Simulation summary

RPBE//rev-vdW-DF2 gives the reaction Ir(CH2CHCHCH2)(Cp)* → Ir(CH2CHCHCH)(Cp)* + H* on Ir(100) (remark: this method puts whole depositions too far uphill) a reaction energy relative to isolated adsorbed species, without coadsorbate interactions of -3.15 eV. HISS + transition-state theory with a kT/h prefactor gives a Si dangling bond (backed by three O) near the interface of SiO2 on Si(001) (model 2) (2.6 Å into the amorphous SiO2 from interface 1, total charge 0, reaction: Si-Cl + H2O → Si-OH + HCl) (remark: one path at one site in one model; not checked against measurements) a log10 of the ZPE-corrected forward rate constant in s⁻¹ at 125 °C of -0.6, a log10 of the ZPE-corrected forward rate constant in s⁻¹ at 400 °C of 5.2, a log10 of the ZPE-corrected reverse rate constant in s⁻¹ at 125 °C of -6.9 and a log10 of the ZPE-corrected reverse rate constant in s⁻¹ at 400 °C of 1.4. r²SCAN gives an O atom (bonded to 3 In and 1 Zn; 3.97 Å from the defect) at interstitial H (charge -1; as a hydroxyl; nearest metals Zn at 2.6 Å, Zn at 2.6 Å, In at 2.6 Å, In at 2.6 Å and Ga at 2.7 Å) in In-Ga-Zn oxide (amorphous, 5:1:3 metal atomic ratio) (remark: such values missed their lab check; a learned potential made the glass; metals trap two of the electrons, and in HSE06 such forms are almost never as stable as charge +1; includes a lasting rearrangement of the glass) a ¹⁷O NMR quadrupolar coupling parameter C_Q of 2.37 MHz and an electric-field-gradient (EFG) asymmetry η of 0.54. TASK predicts that an O vacancy near the interface of HfO2/SiO2 on Si(001) (model 2) (1.6 Å into the amorphous SiO2 from interface 3, the second interface of SiO2 with HfO2, at a site bonded to 1 Hf + 2 Si) (remark: one site in one model; one charge is only metastable; the defect moves or rebonds away from this site; not converged with the cell's size; the same calculation in HSE06 missed its lab check) has a thermodynamic charge-state transition energy (+2/+1) from the top of the silicon valence band of 1.22 eV and a thermodynamic charge-state transition energy (+2/0) from the top of the silicon valence band of -0.49 eV. r2SCAN with semicore states gives an O atom (bonded to 2 In and 2 Ga at 1.85 to 2.29 Å) in non-crystalline In-Ga oxide of metal composition In:Ga = 2:1 (defect-free, quenched sample 8) (remark: such values missed their lab check; a learned potential made the glass) a ¹⁷O NMR quadrupolar coupling parameter C_Q of -2.39 MHz. transition-state theory on r2SCAN+rVV10 predicts that an isolated Ni adatom on Al(111) under 3% biaxial compressive strain (remark: not checked against measurements; the prefactor is assumed, and may be tenfold off) has a rate constant k_ex(25 °C) per path for exchange with a surface atom of 25000 s⁻¹, a rate constant k_ex(100 °C) per path for exchange with a surface atom of 1.1e+06 s⁻¹, a rate constant k_ex(250 °C) per path for exchange with a surface atom of 7.6e+07 s⁻¹ and a rate constant k_ex(400 °C) per path for exchange with a surface atom of 8.1e+08 s⁻¹. HSE06 on r2SCAN+rVV10 geometries predicts that polar orthorhombic (Pca21) Hf0.5Zr0.5O2 with Sc on 6.25% of the cation sites and H on 3.12% of the anion sites (stress-free, one quasi-random Hf15Zr15Sc2O62H2 cell) (remark: not checked against measurements) has a calculated VBM–CBM gap (counting any defect levels) of 5.61 eV. HISS predicts that H_i close to the Ge(001)–Al2O3 boundary (2.2 Å into the Ge from interface 2, the lower (001) face of Ge against Al2O3, bonded to 1 O at charge +1, bonded to 1 Ge at charge -1, Fermi level at the VBM of Ge, against H2 molecules) (remark: one site in one model; its depth differs with its charge; not checked against measurements) has a formation energy for a defect charge of +1 of -0.68 eV. r²SCAN gives Ni incorporated on the N sublattice (Ni_N) in tetragonal ditungsten nitride (W2N) (I41/amd) a QTAIM atomic charge q(Ni) of -0.91 e, a local magnetic moment on Ni of 0 Bohr magnetons, a relaxation volume of 10.4 Å3 and a minimum Ni-W distance of 2.17 angstrom. r²SCAN predicts that oxygen vacancy with incorporated hydrogen near the interface of amorphous SiO2 on amorphous InGaZnO4, model 2 (0.4 Å into the amorphous SiO2 from interface 1) (remark: one site in one model; not checked against measurements) has a dissociation energy for release of a free H atom, defect charge q = -1 in both initial and final states of 2.89 eV. r²SCAN gives an O atom (bonded to 2 Ga; 2.83 Å from the defect) at an O vacancy holding one H (charge -1; as H on metal; the missing O was bonded to 1 In and 2 Ga; nearest metals Ga at 1.8 Å, In at 2.1 Å, Ga at 2.1 Å, Ga at 3.4 Å and Ga at 3.6 Å) in amorphous In-Ga oxide (In:Ga = 1:5) (remark: such values missed their lab check; a learned potential made the glass; metals trap two of the electrons, and in HSE06 such forms are almost never as stable as charge +1) a ¹⁷O NMR quadrupolar coupling parameter C_Q of -4.98 MHz and an electric-field-gradient (EFG) asymmetry η of 0.74. r2SCAN molecular dynamics gives the recoil ejection of Cl from the surface of rearranged form of amorphous InGaZnO4 with OH, then modified (added HCl: 0.9 per nm²) (kick along the outward normal to the Cl atom, which has 1 Cl-In bond to the surface and is outermost, 1.16 nm² cell at 0 K) (remark: not checked against measurements; it probably comes clear as an ion, and the cost of making it neutral is counted; a learned potential made the glass) an estimated outward kinetic energy E_k retained by the chlorine atom after ejection by a recoil of 4.817 eV of 0.10 eV. harmonic transition-state theory on r2SCAN+rVV10//rev-vdW-DF2 predicts that the reaction Ru(chd)(CO)* → Ru(chd)* + CO* on Al/Ru-terminated RuAl(110) (chd: 1,3-cyclohexadiene) (remark: the same calculation in rev-vdW-DF2 missed its lab check on barriers; the slab's lower magnetic state isn't used) has a log10(k_f/s⁻¹) at 200 °C of 8.7, a log10(k_f/s⁻¹) at 300 °C of 9.6, a log10(k_f/s⁻¹) at 400 °C of 10.2 and a log10 of the reverse rate coefficient in s⁻¹ per surface site at 300 °C, for unit coverages of the reacting species of 8.5. G0W0@ωB97X-D3(BJ)//ωB97X-D3(BJ) predicts that gaseous Ge(dmamp)2 (name: bis(1-dimethylamino-2-methyl-2-propoxo)germanium) (remark: not checked against measurements) has a binding energy of the occupied level numbered 24 from the HOMO, degenerate sets counted once of 22.0 eV, a binding energy of the occupied level numbered 25 from the HOMO, degenerate sets counted once of 22.6 eV, a binding energy of the occupied level numbered 26 from the HOMO, degenerate sets counted once of 23.1 eV, a binding energy of the occupied level numbered 27 from the HOMO, degenerate sets counted once of 24.2 eV, a binding energy of the occupied level numbered 28 from the HOMO, degenerate sets counted once of 28.4 eV and a binding energy of the occupied level numbered 29 from the HOMO, degenerate sets counted once of 29.4 eV. r²SCAN gives cubic ruthenium monosilicide (RuSi) (Pm-3m) (in shear on (123) along [11-1], other stresses relaxed) (remark: not checked against measurements; approximate; only a few wavevectors were tested) a σ_true at first loss of stability (by phonon softening) of 14.2 GPa and a shear strain (engineering) at the first loss of stability of 11.3 %. ωB97M-V/SMD//B3LYP-D4 predicts that the rupture of the Si–N linkage of Si(NHSiH3)(NH2)2-NH2, a molecular model of silicon nitride, by HF together with HCl in aqueous medium (3 further explicit waters, etchant at 1 mol/L, its parts already together, associative path) (remark: this method missed its lab check) has a Gibbs free energy change at 25 °C from the separated reactants to the third transition state (2 H transfers) of -75.4 kJ/mol, a Gibbs free energy at 25 °C of adduct intermediate Int5 referenced to the infinitely separated reactants of -90.7 kJ/mol, a ΔG(TS4) vs. separated reactants (Si-F formation, 25 °C) of -73.9 kJ/mol, a G(Int6, adduct) − G(separated reactants) at 25 °C of -157.7 kJ/mol, a ΔG(TS5, Si-N breaking) at 25 °C relative to separated reactants of -127.4 kJ/mol and a product-complex free energy at 25 °C, referenced to the free reactants of -155.7 kJ/mol. RPBE on r2SCAN geometries gives an added La atom in a-TaN (relaxed from the largest voids, mean over sites) (remark: the same calculation in r2SCAN missed its lab check; a learned potential made the glass; other atoms move most in some hops; some hops end in hardly any well; an estimate, as the glass settled further at some sites; single hops understate the barrier to diffusion) an insertion energy at the transition state of the easiest hop, with respect to bulk La of 2.20 eV. r2SCAN+rVV10 gives rock salt AlN with Ca on 8.33% of the cation sites and Sn on 8.33% of the cation sites (stress-free, one quasi-random Al40Ca4Sn4N48 cell) an effective CN of N of 5.7 and an average bond length of N of 2.065 angstrom. PBEsol on HSE06 geometries predicts that the Fe-Sn pair (Fe_Ga–Sn_Ga) in wurtzite gallium nitride (charge +1, spin 5/2, about Cs symmetry, nucleus: N with 2 Ga at 1.96 Å, 1 Fe at 1.99 Å and 1 Sn at 2.04 Å, 1.99 Å from the atom with the most spin) has a ¹⁴N isotropic hyperfine coupling constant of 4.92 MHz, a ¹⁴N anisotropic hyperfine constant b (A∥ = a + 2b) of 0.97 MHz, a ¹⁴N NQCC of 1.10 MHz and an atomic spin population (Voronoi partitioning) of 0.175 electrons. transition-state theory on HSE06//r2SCAN+rVV10 with r2SCAN+rVV10's prefactor predicts that a single Ni adatom on monolayer WS2 under 1.5% of biaxial tension (remark: the same calculation in r2SCAN+rVV10 missed its lab check on barriers) has a k_hop per path along the easiest direction (T = 25 °C) of 0.083 s⁻¹, a k_hop per path along the easiest direction (T = 100 °C) of 49 s⁻¹, a k_hop per path along the easiest direction (T = 250 °C) of 71000 s⁻¹ and a k_hop per path along the easiest direction (T = 400 °C) of 4e+06 s⁻¹. CCSD(T)//ωB97X-D3(BJ) predicts that the gas-phase reaction e + HfF4(CO) → HfF3(CO) + F⁺ + 2e (remark: not checked against measurements) has a thermochemical threshold at 0 K of 24.08 eV. r2SCAN on r2SCAN+rVV10 geometries gives a surface Ti atom (bonded to 5 N, and to Br of the adsorbate; level with the adsorbate-free surface's top heavy atom; one of 4 alike) beside intact adsorbed TiBr4 on pristine TiN(100) (coverage 0.86 per nm²) a ground-state partial charge on Ti from Bader analysis of 1.80 e and a Bader charge on Ti in the core-hole state, including the charge of the hole of 1.43 e. r2SCAN-D4//ωB97X-D3(BJ) gives electron-attachment-induced CO loss from gas-phase Cr(CO)5(NH3) giving Cr(CO)4(NH3)⁻ (remark: not checked against measurements) a thermochemical threshold at 0 K of 0.32 eV. LAK ΔSCF on r2SCAN geometries gives an O atom (neighbours Zn at 2.04 Å (which has 4 O), In at 2.07 Å (5 O), In at 2.11 Å (5 O), Zn at 2.15 Å (4 O); 3.03 Å from the defect) at interstitial H (charge -1; as H on metal; nearest metals Zn at 1.6 Å, Zn at 2.4 Å, In at 2.7 Å, In at 3.3 Å and In at 3.4 Å) in non-crystalline In-Zn oxide of metal composition In:Zn = 2:1 (remark: not checked against measurements; a learned potential made the glass; usually not the lowest form at this charge; without the cell's charged background, about 0.2 eV higher per unit of positive charge) an O 1s core-level shift (CLS) from the mean O binding energy in the pristine film of 0.41 eV. rev-vdW-DF2 with spin-orbit coupling predicts that 1L-GaSe on polar 1L-In2Te3 (α-In2Se3 type) (2×2 on √3×√3 cells, rotated by 30°, the polar layer strained to fit, the polar layer's dipole towards GaSe, which lies on its fourfold side) (remark: not checked against measurements) has a GaSe conduction band edge position versus the vacuum level outside the polar layer's bottom surface of -4.694 eV. HSE06 predicts that Sb on Zn's site in zinc-blende ZnS (F-43m) (with the pure elements as reservoirs) (remark: not checked against measurements) has a defect formation energy at mid-gap of 3.60 eV, an energetically most favorable charge state, Fermi level halfway between VBM and CBM of 1 e, a formation energy E_f of the defect with charge +3 for a Fermi level at the top of the valence band of 1.14 eV, a formation energy E_f of the defect with charge +2 for a Fermi level at the top of the valence band of 1.36 eV, a formation energy E_f of the defect with charge +1 for a Fermi level at the top of the valence band of 1.91 eV and a formation energy E_f of the defect with charge 0 for a Fermi level at the top of the valence band of 4.15 eV. r2SCAN+rVV10 gives a shorted FeCAP made of (001)-oriented Pca21 HfO2 and Cu(111) electrodes (8 cation planes thick, fcc Cu strained to fit the film, abrupt single-domain model, polarization counted from cubic fluorite) (remark: not checked against measurements; the electrode is strained by up to 5.3%) an out-of-plane E-field in the film (negative if depolarizing) of 3.4 MV/cm. ωB97M-V/SMD//B3LYP-D4 gives the first TS in the Sn-O bond-breaking reaction of HF2⁻(aq) with the SnO2 model cluster Sn(OH)3-OSn(OH)3 (4 further explicit waters, etchant at 1 mol/L, a path on which the metal first binds the new group; at this point: Sn-F forms and H transfer) a WBI(Sn–O_leaving) of 0.39, an IAO charge on the central Sn atom of 1.96 e, an IAO charge on the leaving O of -0.85 e and a Wiberg index of the developing Sn···F bond of 0.04. r2SCAN+rVV10 gives a loss peak (mostly the O-H stretch of OH bonded to Si) in the infrared difference spectrum (after less before, reacting groups only, field normal to the surface, 20 cm-1 line width) of the step O-SiMe3* + BCl3 → O-BCl2* + SiMe3Cl (earlier: SiMe3(NMe2) binds at O-H and loses NMe2 as HNMe2) on alpha-cristobalite SiO2 (101) surface carrying 4.9 × 10¹⁴ single silanols/cm² (1.6 nm² cell) (remark: such values missed their lab check in r2SCAN+rVV10; the product may have lower forms) a harmonic frequency of 3786 1/cm. LAK on r2SCAN geometries gives an H atom (of a hydroxyl; nearest O at 0.997 and 1.64 Å; its O has Zn at 2.01 Å (which has 4 O), Zn at 2.01 Å (4 O), Ga at 2.03 Å (5 O)) at interstitial H (charge +1; as a hydroxyl; nearest metals Zn at 2.3 Å, Zn at 2.4 Å, Ga at 2.5 Å, Zn at 2.6 Å and Ga at 2.7 Å) in In-Ga-Zn oxide (amorphous, 1:3:6 metal atomic ratio) (remark: such values missed their lab check, which had only other elements; a learned potential made the glass) a ²H C_Q of 0.194 MHz and an electric-field-gradient (EFG) asymmetry η of 0.05. r2SCAN+rVV10 predicts that polar Pca2₁ HfO2 containing Y on 6.25% of cation sites together with compensating O-site vacancies on 1.56% of O sites ((111) film at +2% biaxial strain, one quasi-random Hf30Y2O63 cell, uniform polarization reversal with oxygen crossing the cation planes, through Pbcm) has a volume per cation at the transition state of 33.67 Å3 and a calculated VBM–CBM gap (at the transition state) of 3.90 eV. harmonic transition-state theory on optB88-vdW//rev-vdW-DF2 gives the reaction Al(C2H5)* → Al* + C2H5* on Al-terminated Al3Ti(110) precovered with 10.7 C per nm² (1.4 nm² cell) (remark: the same calculation in rev-vdW-DF2 missed its lab check on clean surfaces' barriers; the surface itself rearranges; the layer has a lower arrangement that the search missed; may include a further rebuilding of the surface) a log10(k_f/s⁻¹) at 200 °C of 3.9, a log10(k_f/s⁻¹) at 300 °C of 5.4 and a log10(k_f/s⁻¹) at 400 °C of 6.4.